Calculated properties

tetragonal AgGaS2, antisite Ga on the S sublattice (GaS) by r2SCAN with HSE06 band edges (remark: further charges may be stable) => unpaired electrons (charge +3) 0.00, unpaired electrons (charge +1) 0.00, unpaired electrons (charge 0) 1, unpaired electrons (charge -1) 0.00
BaHfSi3O9 (space group P-6c2, No. 188), O vacancy (VO), Wyck. 6k, x/a = 0.42, y/b = 0.28, z/c = 0.25 by r2SCAN with HSE06 band edges => unpaired electrons (charge +2) 0.00, unpaired electrons (charge 0) 0.00, unpaired electrons (charge -1) 1
ordered Cd0.75Zn0.25Se (space group P-43m, No. 215), Zn vacancy (VZn) by r2SCAN+rVV10 with HSE06 band edges => unpaired electrons (charge +2) 0.00, unpaired electrons (charge -1) 1, unpaired electrons (charge -2) 0.00
chalcopyrite MgSnSb2, substitutional Nb on the Sn site (NbSn) by r2SCAN+rVV10 with HSE06 band edges => unpaired electrons (charge +1) 0.00, unpaired electrons (charge 0) 1, unpaired electrons (charge -1) 2
Si2ON2 (space group Cmc21, No. 36), substitutional Fe on the Si site (FeSi) by r2SCAN with HSE06 band edges => unpaired electrons (charge +1) 1, unpaired electrons (charge 0) 4, unpaired electrons (charge -1) 5, unpaired electrons (charge -2) 4
zircon-type LuVO4 (space group I41/amd, No. 141), Lu vacancy (Vac_Lu) by r2SCAN with HSE06 band edges (remark: further charges may be stable) => unpaired electrons (charge +3) 0.00, unpaired electrons (charge +2) 1, unpaired electrons (charge +1) 0.00, unpaired electrons (charge -1) 0.00, unpaired electrons (charge -2) 1, unpaired electrons (charge -3) 0.00
ordered SiSe0.5S1.5 (space group Cm, No. 8), substitutional Al on the Si site (AlSi) by r2SCAN+rVV10 with HSE06 band edges (remark: further charges may be stable) => unpaired electrons (charge 0) 1, unpaired electrons (charge -1) 0.00
anhydrite (CaSO4) (space group Cmcm), N on O's site, site 8g at 0.17 0.51 0.25 by r2SCAN with HSE06 band edges (remark: further charges may be stable) => unpaired electrons (charge 0) 1, unpaired electrons (charge -1) 0.00
AgZnPO4 (space group P21/c, No. 14), antisite Zn on the Ag sublattice (ZnAg) by r2SCAN with HSE06 band edges (remark: further charges may be stable) => unpaired electrons (charge +1) 0.00, unpaired electrons (charge 0) 1
diamond-cubic Ge, Se substitutional (SeGe) by r2SCAN with HSE06 band edges (remark: further charges may be stable) => unpaired electrons (charge +2) 0.00, unpaired electrons (charge +1) 1, unpaired electrons (charge 0) 0.00
CaAlO(BO3) (space group Ccc2, No. 37), antisite B on the Al sublattice (BAl) by r2SCAN with HSE06 band edges => unpaired electrons (charge +1) 1, unpaired electrons (charge 0) 0.00
Ti2O(PO4)2 (space group P-1, No. 2), Ti vacancy (VTi), lattice site 2i, frac. coords [0.14, 0.38, 0.31] by r2SCAN with HSE06 band edges => unpaired electrons (charge +2) 0.00, unpaired electrons (charge +1) 1, unpaired electrons (charge 0) 0.00, unpaired electrons (charge -1) 1, unpaired electrons (charge -2) 0.00, unpaired electrons (charge -3) 1
Ag2InGaTe4 (space group I-4, No. 82), Ga vacancy (VGa) by r2SCAN+rVV10 with HSE06 band edges (remark: further charges may be stable) => unpaired electrons (charge 0) 1, unpaired electrons (charge -1) 0.00, unpaired electrons (charge -3) 0.00
ordered Hf0.25Ti0.75O2 (space group P-1, No. 2), interstitial Ti (Ti_i) by r2SCAN with HSE06 band edges (remark: further charges may be stable) => unpaired electrons (charge +4) 0.00, unpaired electrons (charge +3) 1, unpaired electrons (charge +2) 0.00
ordered CdTe0.75S0.25 (space group Pmm2, No. 25), antisite Te on the Cd sublattice (TeCd), Wyckoff site 1a, x = 0, y = 0, z = 0 by r2SCAN+rVV10 with HSE06 band edges => unpaired electrons (charge +2) 0.00, unpaired electrons (charge +1) 1, unpaired electrons (charge 0) 0.00, unpaired electrons (charge -1) 1
NaYRuH6 (space group F-43m, No. 216), substitutional Co on the Ru site (CoRu) by r2SCAN with HSE06 band edges (remark: further charges may be stable) => unpaired electrons (charge +1) 0.00, unpaired electrons (charge 0) 1, unpaired electrons (charge -1) 2
AgScSe2 (space group P-3m1, No. 164), substitutional Zr on the Sc site (ZrSc) by r2SCAN with HSE06 band edges => unpaired electrons (charge +1) 0.00, unpaired electrons (charge 0) 1
ZnAlON (space group Pmc21, No. 26), substitutional Mg on the Al site (MgAl) by r2SCAN with HSE06 band edges (remark: further charges may be stable) => unpaired electrons (charge 0) 1, unpaired electrons (charge -1) 0.00
YMoB4 (space group Pbam, No. 55), B vacancy (VB), site multiplicity 4, Wyckoff letter h, frac. coords 0.21 0.81 0.5 by r2SCAN with HSE06 band edges => unpaired electrons (charge +1) 0.00, unpaired electrons (charge 0) 1
WO3 (space group P-421m, No. 113), Cu interstitial (Cu_i) by r2SCAN with HSE06 band edges (remark: further charges may be stable; The perfect crystal gains by a distortion that a defect or a carrier set off in another calculation, so it is probably unstable at 0 K, and these numbers are for the undistorted form) => unpaired electrons (charge +3) 0.00, unpaired electrons (charge +2) 1, unpaired electrons (charge +1) 0.00
CuAl3P2Se2 (space group P-4m2, No. 115), antisite P on the Se sublattice (PSe) by r2SCAN with HSE06 band edges => unpaired electrons (charge 0) 1, unpaired electrons (charge -1) 0.00
SrSeO3 (space group P21/c, No. 14), substitutional F on the O site (FO), 4e site (0.1, 0.66, 0.6) by r2SCAN+rVV10 with HSE06 band edges => unpaired electrons (charge +1) 0.00, unpaired electrons (charge 0) 1, unpaired electrons (charge -1) 0.00
Al7BN8 (space group Cm), N on Al's site, site 4b at 0.26 0.25 0.51 by r2SCAN with HSE06 band edges (remark: further charges may be stable) => unpaired electrons (charge +2) 0.00, unpaired electrons (charge +1) 1, unpaired electrons (charge 0) 0.00, unpaired electrons (charge -1) 1, unpaired electrons (charge -2) 0.00
BaZnO2 (space group P3121, No. 152), substitutional Cl on the O site (ClO) by r2SCAN with HSE06 band edges (remark: further charges may be stable) => unpaired electrons (charge +1) 0.00, unpaired electrons (charge 0) 1
SrHfSi3O9 (space group P-6c2, No. 188), substitutional Al on the Si site (AlSi) by r2SCAN with HSE06 band edges (remark: further charges may be stable) => unpaired electrons (charge 0) 1, unpaired electrons (charge -1) 0.00
K2AgAs3Se6 (space group P21/c, No. 14), substitutional Sn on the As site (SnAs), 4e site (0.39, 0.17, 0.51) by r2SCAN+rVV10 with HSE06 band edges => unpaired electrons (charge +1) 0.00, unpaired electrons (charge 0) 1, unpaired electrons (charge -1) 0.00
X1 phase Y2SiO5, substitutional Zr on the Y site (ZrY), 4e site (0.03, 0.13, 0.23) by r2SCAN with HSE06 band edges => unpaired electrons (charge +1) 0.00, unpaired electrons (charge 0) 1, unpaired electrons (charge -1) 2
InGa2As3 (space group Cc), As vacancy, site 4a at 0.36 0.41 0.11 by r2SCAN+rVV10 with HSE06 band edges => unpaired electrons (charge +1) 0.00, unpaired electrons (charge 0) 1, unpaired electrons (charge -1) 0.00
TlHgGaF6 (space group P312), Ga on Hg's site by r2SCAN with HSE06 band edges (remark: further charges may be stable) => unpaired electrons (charge +1) 0.00, unpaired electrons (charge 0) 1
Ca6HfO8 (space group Fm-3m, No. 225), substitutional Li on the Ca site (LiCa) by r2SCAN with HSE06 band edges (remark: further charges may be stable) => unpaired electrons (charge 0) 1, unpaired electrons (charge -1) 0.00
SrThBr6 (space group Pmma), Li on Sr's site by r2SCAN+rVV10 with HSE06 band edges (remark: further charges may be stable) => unpaired electrons (charge +1) 0.00, unpaired electrons (charge 0) 1, unpaired electrons (charge -1) 0.00
KPt2S3 (space group R-3m, No. 166), substitutional F on the S site (FS) by r2SCAN with HSE06 band edges => unpaired electrons (charge +1) 0.00, unpaired electrons (charge 0) 1, unpaired electrons (charge -1) 0.00